1. Hf2GeSiO8 [No. 82]: DFT-PBE density 7.837 g/cm³, mean distance to the nearest neighbour 1.808 Å, lattice constant a 4.841 Å, lattice constant c 10.59 Å, mean distance from Hf to its 8 nearest neighbours 2.212 Å
2. (110) PbSn4Se5 surface [No. 139], t_film = 9.0 Å: DFT (LDA) surface energy 0.3 J/m²